Simulation summary

Formula & Symmetry & System & Method & Result \\
\hline
Lu2MgHfN4 (lutetium magnesium hafnium nitride) & I4/mmm & (100) surface plane & r2SCAN meta-GGA & ionization potential (IP) 3.44 eV \\
Sc2ZrN3 (scandium zirconium nitride) & Immm & - & r2SCAN meta-GGA & surface energy γ of the lowest-energy face in its most stable termination 1.47 J m⁻²; WF of the most easily formed facet in its most stable termination 2.10 eV \\
FeCoP2 (iron cobalt phosphide) & P21/m & (001) surface plane, spin-restricted & r2SCAN meta-GGA & WF 5.31 eV \\
BaCaPd3PtTl2In2 & Pm & - & DFT (PBEsol) & net magnetization 0.00 Bohr magnetons per atom \\
Nb2InC & R-3m & - & r2SCAN meta-GGA & net magnetization 0.00 Bohr magnetons per atom \\
Ag2Cd2Be2AlBS8 & P-4 & - & r2SCAN+rVV10 & net magnetization 0.00 Bohr magnetons per atom \\
Zn2TaN3 (zinc tantalum nitride) & Cmc21 & - & r2SCAN meta-GGA & ε_∞ (r2SCAN) 6.35 \\
MgTi2N3 & P63/mcm & - & r2SCAN meta-GGA & bulk modulus K 242 GPa \\